At the r2SCAN+rVV10 level, adsorbed NH3 on hydroxylated anatase-TiO2(001), 4.7 terminal OH/nm² (coverage 0.78 per nm², reacted: NH4 (with H from the surface, unbound)) (remark: not checked against measurements; the real surface's reconstruction is left out; other products may be lower) shows a reactive adsorption energy from the gas (negative if exothermic) of -0.97 eV.

At the rev-vdW-DF2//r2SCAN+rVV10 level, W(CO)6 adsorbed on amorphous Si3N4 with 4.3 NH2 and 4.3 NH per nm² (coverage 0.86 per nm², reacted: 1 of its C on 1 N, 1 of its O on 1 Si, inserted into a surface bond, and in the surface 1 Si-N bond opened) (remark: not checked against measurements; one small patch, and a learned potential made the glass; the surface is metastable, as it has a lower form; other products may be lower) shows a reactive adsorption energy from the gas (negative if exothermic) of -1.02 eV.

According to HSE06-D3//r2SCAN+rVV10, atomic O on mono-H-terminated Ge(110) (coverage 0.74 per nm², reacted: OH (with H from the surface, on Ge)) (remark: not checked against measurements; other products may be lower) has a reactive adsorption energy from the gas (negative if exothermic) of -5.25 eV.

At the r2SCAN+rVV10 level, SiH4 on Pt(111) precovered with 0.25 ML O in fcc sites, (2×2) cell (coverage 0.94 per nm², reacted: split into SiH (on O and Pt) and 3 × H (on Pt), 3 Si-H bonds opened) (remark: not checked against measurements; other products may be lower) shows a reactive adsorption energy from the gas (negative if exothermic) of -3.95 eV.

According to r2SCAN+rVV10, BF3 on bare NiSi(010), Miller indices referred to the Pnma cell with b as the short axis (coverage 0.89 per nm², reacted: split into BF2 (on Si) and F (on Si), 1 B-F bond opened) (remark: not checked against measurements; the thin slab distorts; the surface is metastable, as it has a lower form; other products may be lower) has a reactive adsorption energy from the gas (negative if exothermic) of -1.21 eV.

According to RPBE-D3//r2SCAN+rVV10, CO2(ads) on a-SiO2, Si-CH3 site density 4.1 /nm² (coverage 0.69 per nm², reacted: C2H3O2 (with CH3 from the surface, on Si)) (remark: not checked against measurements; one small patch, and a learned potential made the glass; other products may be lower) has a reactive adsorption energy from the gas (negative if exothermic) of -0.42 eV.

According to rev-vdW-DF2//r2SCAN+rVV10, O3 adsorption on GaN(0001) covered by NH2 on 0.75 and NH3 on 0.25 of the top Ga atoms (coverage 0.95 per nm², reacted: split into O (on N) and O2 (unbound), 1 O-O bond opened) (remark: not checked against measurements; the slab has an unscreened polarization field; other products may be lower) has a reactive adsorption energy from the gas (negative if exothermic) of -1.59 eV.

At the r2SCAN+rVV10 level, ClF3(ads) on clean Mo(110) (coverage 0.89 per nm², reacted: split into Cl (on Mo) and 3 × F (on Mo), 3 Cl-F bonds opened) (remark: this method missed its lab check) shows a reactive adsorption energy from the gas (negative if exothermic) of -13.94 eV.